Simulation summary

According to DD-PBE0 on HSE06 geometries, the Ta-Ca pair (TaHf–CaHf) in monoclinic hafnium oxide (space group P2₁/c, No. 14) (charge 0, spin 1/2, about C1 symmetry, nucleus: Hf with 7 O at 2.04 to 2.26 Å, 3.98 Å from the atom with the most spin) (remark: this charge is never the stable one) has a net spin on the atom (in its Voronoi cell) of 0.006 electrons. At the PBEsol on HSE06 geometries level, a Zn-on-Si substitution (ZnSi) in 3C-silicon carbide (space group F4̄3m, No. 216) (3C polytype, charge +1, spin 3/2, about Td symmetry, nucleus: Si with 4 C at 1.88 to 1.89 Å, 3.59 Å from the atom with the most spin, mean of 6 alike) shows a net spin on the atom (in its Voronoi cell) of 0.000 electrons.